Simulation summary

Rb9Ni8O17 (No. 8) by r²SCAN+U (remark: the magnetic order is undecided) → magnetic moment 0.24 Bohr magnetons per atom
ZnBe4O5 (P21) by r²SCAN → magnetic moment 0.00 Bohr magnetons per atom